- Se-doped cubic BN (F-43m) with 6.25% of the N sites substituted (5.3×10²¹ cm⁻³), neutral dopants arranged periodically, fixed undoped r2SCAN cell, without spin-orbit interaction: TASK on r2SCAN geometries (remark: the same calculation in HSE06 missed its lab check; the Fermi level is uncertain) ε<sub>F</sub> − ε<sub>v</sub> 5.651 eV
- Si2N2O in Cmc21, Co on Si's site, charge -1, spin 2, about C1 symmetry, nucleus: Si with 1 O at 1.63 Å and 3 N at 1.68 to 1.74 Å, 2.96 Å from the atom with the most spin: PBEsol on HSE06 geometries (remark: the isotropic part lacks core polarization) isotropic ²⁹Si hyperfine parameter A<sub>iso</sub> -2.02 MHz, anisotropic ²⁹Si hyperfine constant b (A∥ = a + 2b) -0.43 MHz
- AlIr in Pm-3m, No. 221, vacancy-assisted bismuth migration, on the Al sublattice, in a pair with one Al vacancy: DFT (r2SCAN) (remark: this method missed its lab check; the ideal crystal is unstable in this method; an upper bound) activation energy for diffusion with a frozen-in vacancy concentration 1.26 eV
- bare (111)-oriented aluminum surface, ordered monolayer of the carboxylic acid C12H24O3 (R-COOH → RCOO* + ½ H2, R = 11-hydroxyundecyl), 4.15 molecules per square nanometre, with 2 in the computational cell: BEEF-vdW on rev-vdW-DF2 geometries (remark: not checked against measurements; a thicker slab binds a little more weakly) reaction energy per molecule relative to the uncoated surface and gas-phase molecules (negative = favorable) -2.41 eV
- amorphous phase of La<sub>2</sub>Si<sub>2</sub>O<sub>7</sub>, reaction La-O + H2S → La-SH + H-O of one molecule with one La-O bond, one site picked for a low TS, d(La–O) = 2.41 Å, CN(attacked La) = 7 O, CN(leaving O) = 1 Si + 2 La, angles to the bond at O = 97°, 121°: r2SCAN+rVV10 (remark: this method missed its lab check on reaction energies; a learned potential made the glass; other bonds change too; the search is unsure in glasses with a metal; the attacked bond doesn't fully break) reaction Gibbs energy at 25 °C and 1 bar partial pressure of each gas -0.14 eV, reaction Gibbs energy at 400 °C and 1 bar partial pressure of each gas 0.49 eV, reaction Gibbs energy at 900 °C and 1 bar partial pressure of each gas 1.28 eV
- cubic Y<sub>2</sub>O<sub>3</sub> in Ia-3, No. 206, defect pair of silicon substituting for yttrium and zirconium substituting for yttrium, charge 0, C1 symmetry, atom: the defect's Si, with 3 O and 3 Y as neighbours: DFT (r2SCAN) highest single-atom vibrational wavenumber with all other atoms frozen 546 cm⁻¹, single-atom vibrational frequency along the axis of intermediate stiffness with all other atoms frozen 521 cm⁻¹, single-atom vibrational frequency in the softest direction with all other atoms frozen 458 cm⁻¹
- Si-substituted InAlP<sub>2</sub> (P-4m2, 3.12% of In atoms replaced, dopant density 3.4×10²⁰ cm⁻³), neutral dopants arranged periodically in an ordered alloy, fixed undoped r2SCAN cell, without spin-orbit interaction: DFT (r2SCAN) (remark: the same calculation in HSE06 missed its lab check) calculated E<sub>g</sub>(charged) − E<sub>g</sub>(neutral) for the undoped host with as many extra electrons in jellium -0.005 eV
- θ-TaN(0001), with a full layer of NH in the places of the next N, N atom (in C6H18HfN3; bonded to 2 C and Hf; accepting an H bond from N; one of 3 alike) of the adsorbed product of the step N-H* + Hf(NMe2)4 → N-Hf(NMe2)3* + HNMe2, adsorbate coverage of 1.12 per nm²: RPBE ΔSCF on r2SCAN+rVV10 geometries (remark: its lab check passed, but had no case like this; an idealized termination; the program warned about the relaxation's electronic state; the slab is probably too thin, so it may be 0.4 eV off; the product may have lower forms) N 1s BE (vs. E<sub>F</sub>, one-point calibration to experiment) 397.54 eV, nitrogen 1s core-electron binding energy shift (ΔCEBE) from the same level in the substrate -0.48 eV
- bare (0001) face of beta-Si<sub>3</sub>N<sub>4</sub>, surface Si atom (bonded to 3 N, and to O of the adsorbate; 0.2 Å below the adsorbate-free surface's top heavy atom; one of 2 alike) beside reacted H2O2 (split into 2 × OH (on Si)), adsorbate coverage of 0.67 per nm²: r2SCAN+rVV10 (remark: the surface is metastable, as it has a lower form; other products may be lower) Si-N bond length (min) 1.71 Å, length of the longest silicon–nitrogen bond 1.79 Å, distance from surface Si to the bonded O atom of the adsorbate 1.60 Å
- gas-phase abstraction MoO2(acac)2 + OH → MoO2(CH3C(O)CHC(CH2)O)(acac) + H2O, acac: acetylacetonate: transition-state theory with Eckart tunneling on ωB97M-V//ωB97X-D3(BJ) (remark: not checked against measurements; overstated, as the saddle lies below the reactants) log10 P<sub>rxn</sub> (per collision, T = 100 °C, high-pressure limit) -3.5, log10 P<sub>rxn</sub> (per collision, T = 200 °C, high-pressure limit) -3.7, log10 P<sub>rxn</sub> (per collision, T = 300 °C, high-pressure limit) -3.8, log10 P<sub>rxn</sub> (per collision, T = 400 °C, high-pressure limit) -3.8
- a (111) superlattice of perovskite CaTiO3 and CaHfO3, 3 and 1 cation planes in turn, stress-free, space group P21/c, pseudocubic axes a ≤ b ≤ c: DFT-PBEsol (remark: the same calculation in r2SCAN+rVV10 missed its lab check) soft phonon frequency for polarization along a 85 cm⁻¹, frequency of the soft mode polarized along b 99 cm⁻¹, soft-mode frequency along the c axis 99 cm⁻¹, Δε<sub>soft</sub>/ε<sub>ion</sub> along a 0.10, ratio of the soft-mode dielectric strength to the ionic permittivity along b 0.37, soft-mode fraction of the ionic dielectric constant along c 0.37
- SiFCH3* → SiCH3* + F* elementary reaction on Si-terminated ZrSi2 ((021) facet, axes c < a < b): rev-vdW-DF2 (remark: the barrier may be too low, as DFT didn't follow the whole path) TS Si···F distance (bond cleavage) 2.20 Å, rigid-slab imaginary frequency at the first-order saddle point, given as a positive number 125 cm⁻¹, Bader charge on the adsorbate in the transition state (net) -0.52 e, zero-point energy correction to the forward activation energy -0.03 eV